First-principles data

Calculations on Mg₃NiO₄ (space group No. 221) with HSE06 yield a phonon mean free path at 50% cumulative lattice thermal conductivity at room temperature (BTE, HSE06) of 198.7 nm and a four-phonon scattering fraction for heat-carrying phonons at room temperature (BTE, HSE06) of 6.0 %. Calculations on CaCuF4 (space group I4/mcm) with HSE06 yield a phonon mean free path at 50% cumulative lattice thermal conductivity at room temperature (BTE, HSE06) of 22.1 nm and a four-phonon scattering fraction for heat-carrying phonons at room temperature (BTE, HSE06) of 9.8 %. Calculations on BeLu₂O₄ (space group No. 62) with HSE06 yield a phonon mean free path at 50% cumulative lattice thermal conductivity at room temperature (BTE, HSE06) of 9.2 nm, an isotopically pure mean κ_L at room temperature (HSE06, BTE) of 2.56 W/(m·K) and a four-phonon scattering fraction for heat-carrying phonons at room temperature (BTE, HSE06) of 14.2 %. Calculations on CdNi2O4 (space group I41/amd) with HSE06 yield a phonon mean free path at 50% cumulative lattice thermal conductivity at room temperature (BTE, HSE06) of 39.5 nm and a relative weight of four-phonon processes in the scattering of heat-conducting phonons at room temperature with the HSE06 hybrid functional of 4 %. With HSE06, we obtain for Ca₂O₈V₃ (space group No. 12) a phonon mean free path at 50% cumulative lattice thermal conductivity at room temperature (BTE, HSE06) of 26.7 nm and a four-phonon scattering fraction for heat-carrying phonons at room temperature (BTE, HSE06) of 5.6 %. With HSE06, we obtain for Bi₂CuFeO₆ (space group No. 146) a phonon mean free path at 50% cumulative lattice thermal conductivity at room temperature (BTE, HSE06) of 35.9 nm and a four-phonon scattering fraction for heat-carrying phonons at room temperature (BTE, HSE06) of 11.6 %. Calculations on mercury sulfide (space group No. 186) with HSE06 yield a phonon mean free path at 50% cumulative lattice thermal conductivity at room temperature (BTE, HSE06) of 47.9 nm and a four-phonon scattering fraction for heat-carrying phonons at room temperature (BTE, HSE06) of 43.1 %. Calculations on BaO₆Ta₄ (space group No. 123) with HSE06 yield a phonon mean free path at 50% cumulative lattice thermal conductivity at room temperature (BTE, HSE06) of 29.3 nm and a four-phonon scattering fraction for heat-carrying phonons at room temperature (BTE, HSE06) of 8.7 %. With HSE06, we obtain for AuLa₃O (space group No. 62) a phonon mean free path at 50% cumulative lattice thermal conductivity at room temperature (BTE, HSE06) of 28.9 nm and a four-phonon scattering fraction for heat-carrying phonons at room temperature (BTE, HSE06) of 6.9 %. With HSE06, we obtain for Na4CuO3 (space group Cc) a phonon mean free path at 50% cumulative lattice thermal conductivity at room temperature (BTE, HSE06) of 2.6 nm and a four-phonon scattering fraction for heat-carrying phonons at room temperature (BTE, HSE06) of 25.1 %. Calculations on Cu₃O₈Ta₂ (space group No. 2) with HSE06 yield a phonon mean free path at 50% cumulative lattice thermal conductivity at room temperature (BTE, HSE06) of 42.8 nm and a four-phonon scattering fraction for heat-carrying phonons at room temperature (BTE, HSE06) of 6.2 %. Calculations on La₂SnTe (space group No. 15) with HSE06 yield a phonon mean free path at 50% cumulative lattice thermal conductivity at room temperature (BTE, HSE06) of 47.0 nm and a four-phonon scattering fraction for heat-carrying phonons at room temperature (BTE, HSE06) of 15.6 %. Calculations on Ti2VO5 (space group C2/c) with HSE06 yield a phonon mean free path at 50% cumulative lattice thermal conductivity at room temperature (BTE, HSE06) of 49.9 nm and a four-phonon scattering fraction for heat-carrying phonons at room temperature (BTE, HSE06) of 5.0 %. With HSE06, we obtain for Gd₂Se₄Sr (space group No. 122) a phonon mean free path at 50% cumulative lattice thermal conductivity at room temperature (BTE, HSE06) of 6.8 nm and a four-phonon scattering fraction for heat-carrying phonons at room temperature (BTE, HSE06) of 8.8 %. With HSE06, we obtain for CuGdKO₃ (space group No. 12) a phonon mean free path at 50% cumulative lattice thermal conductivity at room temperature (BTE, HSE06) of 28.7 nm and a four-phonon scattering fraction for heat-carrying phonons at room temperature (BTE, HSE06) of 6.2 %. Calculations on SnV2O6 (space group C2/m) with HSE06 yield a phonon mean free path at 50% cumulative lattice thermal conductivity at room temperature (BTE, HSE06) of 70.6 nm and a four-phonon scattering fraction for heat-carrying phonons at room temperature (BTE, HSE06) of 4.7 %. With HSE06, we obtain for F₆NiPd (space group No. 148) a phonon mean free path at 50% cumulative lattice thermal conductivity at room temperature (BTE, HSE06) of 38.2 nm and a four-phonon scattering fraction for heat-carrying phonons at room temperature (BTE, HSE06) of 8.2 %. With HSE06, we obtain for HfNbO₄ (space group No. 109) a phonon mean free path at 50% cumulative lattice thermal conductivity at room temperature (BTE, HSE06) of 36.8 nm, a four-phonon scattering fraction for heat-carrying phonons at room temperature (BTE, HSE06) of 6.6 % and a HSE06 lattice thermal conductivity for 50 nm grains normalized to the bulk value at room temperature of 55.8 %. Calculations on Sc₂SiTe (space group No. 166) with HSE06 yield a phonon mean free path at 50% cumulative lattice thermal conductivity at room temperature (BTE, HSE06) of 30.7 nm and a four-phonon scattering fraction for heat-carrying phonons at room temperature (BTE, HSE06) of 6.8 %. Calculations on Mg2MnWO6 (space group R3) with HSE06 yield a phonon mean free path at 50% cumulative lattice thermal conductivity at room temperature (BTE, HSE06) of 41.1 nm and a four-phonon scattering fraction for heat-carrying phonons at room temperature (BTE, HSE06) of 6.5 %. Calculations on AgF₆Sn (space group No. 2) with HSE06 yield a phonon mean free path at 50% cumulative lattice thermal conductivity at room temperature (BTE, HSE06) of 6.1 nm and a four-phonon scattering fraction for heat-carrying phonons at room temperature (BTE, HSE06) of 36.8 %. Calculations on Ca₂LaNSn (space group No. 123) with HSE06 yield a phonon mean free path at 50% cumulative lattice thermal conductivity at room temperature (BTE, HSE06) of 7.4 nm, a four-phonon scattering fraction for heat-carrying phonons at room temperature (BTE, HSE06) of 28.3 % and a HSE06 lattice thermal conductivity for 50 nm grains normalized to the bulk value at room temperature of 79 %. Calculations on strontium copper tellurate (space group No. 87) with HSE06 yield a phonon mean free path at 50% cumulative lattice thermal conductivity at room temperature (BTE, HSE06) of 6.3 nm and a four-phonon scattering fraction for heat-carrying phonons at room temperature (BTE, HSE06) of 19.1 %. Calculations on CuO₈V₂Zn₂ (space group No. 2) with HSE06 yield a phonon mean free path at 50% cumulative lattice thermal conductivity at room temperature (BTE, HSE06) of 38.4 nm and a four-phonon scattering fraction for heat-carrying phonons at room temperature (BTE, HSE06) of 8.8 %. Calculations on MgScO(BO3) (space group Pnma) with HSE06 yield a phonon mean free path at 50% cumulative lattice thermal conductivity at room temperature (BTE, HSE06) of 18.1 nm, an isotopically pure mean κ_L at room temperature (HSE06, BTE) of 5.38 W/(m·K) and a four-phonon scattering fraction for heat-carrying phonons at room temperature (BTE, HSE06) of 13.5 %. Calculations on La₄MgMo₂O₁₂ (space group No. 2) with HSE06 yield a phonon mean free path at 50% cumulative lattice thermal conductivity at room temperature (BTE, HSE06) of 30.5 nm and a four-phonon scattering fraction for heat-carrying phonons at room temperature (BTE, HSE06) of 7.0 %. With HSE06, we obtain for CuS₃Y₄ (space group No. 65) a phonon mean free path at 50% cumulative lattice thermal conductivity at room temperature (BTE, HSE06) of 66.3 nm and a four-phonon scattering fraction for heat-carrying phonons at room temperature (BTE, HSE06) of 6.7 %. With HSE06, we obtain for Cu₂GdO₄ (space group No. 15) a phonon mean free path at 50% cumulative lattice thermal conductivity at room temperature (BTE, HSE06) of 95.2 nm and a four-phonon scattering fraction for heat-carrying phonons at room temperature (BTE, HSE06) of 2.7 %. Calculations on La₂O₅Ti (space group No. 62) with HSE06 yield a phonon mean free path at 50% cumulative lattice thermal conductivity at room temperature (BTE, HSE06) of 19.7 nm, a four-phonon scattering fraction for heat-carrying phonons at room temperature (BTE, HSE06) of 10.2 % and a HSE06 isotope effect P = κ_pure/κ_nat − 1 on the lattice thermal conductivity at room temperature of 0.2 %. With HSE06, we obtain for O₆VY₃ (space group No. 148) a phonon mean free path at 50% cumulative lattice thermal conductivity at room temperature (BTE, HSE06) of 59.9 nm and a four-phonon scattering fraction for heat-carrying phonons at room temperature (BTE, HSE06) of 2.4 %. With HSE06, we obtain for Cu₃Nb₂O₈ (space group No. 2) a phonon mean free path at 50% cumulative lattice thermal conductivity at room temperature (BTE, HSE06) of 31.3 nm and a four-phonon scattering fraction for heat-carrying phonons at room temperature (BTE, HSE06) of 7.6 %. With HSE06, we obtain for schafarzikite-type NiO₄Sb₂ a phonon mean free path at 50% cumulative lattice thermal conductivity at room temperature (BTE, HSE06) of 17.8 nm, a four-phonon scattering fraction for heat-carrying phonons at room temperature (BTE, HSE06) of 19.8 % and a HSE06 isotope effect P = κ_pure/κ_nat − 1 on the lattice thermal conductivity at room temperature of 0.89 %.